Computed values

## gaseous Pd(NH2), name: amidopalladium
ωB97M-V//ωB97X-D3(BJ) results
remark: not checked against measurements
adiabatic ionization energy (AIE): 7.75 eV